Compound & Space group & System & Functional & Remark & Result \\
\hline
orthorhombic Ru$_2$BaKO$_6$ & Pmmm & with the lattice vectors of KBaTi$_2$O$_6$ & GGA-PBEsol & doubtful & mean distance to the nearest neighbour 2.125 Å \\
Ti6O & P-31m & +2% uniaxial strain along [11-20], other dimensions held & r²SCAN & - & mean distance to the nearest neighbour 2.096 Å; shortest distance from Ti to its first shell of neighbours 2.089 Å; longest distance from Ti to its first shell of neighbours 2.114 Å \\
PbGeSi & C2/m & with the lattice vectors of SnGeSi & r²SCAN & - & mean distance to the nearest neighbour 2.452 Å; mean distance from the Pb site to its 4 nearest neighbours 2.708 Å \\
Sr$_3$ZnN$_2$O & P4/mmm & with the lattice vectors of Ba$_3$ZnN$_2$O & HSE & - & mean distance to the nearest neighbour 2.250 Å; mean distance from the Sr site to its first shell of neighbours 2.826 Å \\